Calculated properties

With r2SCAN+D4, we obtain for Zr5Se8 [Cm] an energy of formation of -1.5 eV/atom.